Ge4Sn3C in Pm by r2SCAN -> mean Sn NN distance 2.406 Å